Calculated properties

Q: What does HISS give for a hexagonal HNiOCl(11-20) slab (space group P63mc) (d_slab = 8.3 Å)?
A: The ionization energy is 8.39 eV.

Q: What does HISS give for a monoclinic Ta2SnO6(010) slab (space group C2/m) (d_slab = 7.7 Å)?
A: The ionization energy is 6.53 eV.

Q: What does MS2 give for a rhombohedral Li2TlAsI6(11-20) slab (space group R-3) (d_slab = 10.8 Å)?
A: The ionization energy is 6.25 eV.

Task: estimate the SCAN+rVV10 result for a 2D slab of triclinic PdSeICl (space group P-1) (2 ML) (remark: doubtful: the cells may differ in a second way, such as a distortion that only some of them made, so their differences needn't come from the stated change).
Answer: ionization energy 6.00 eV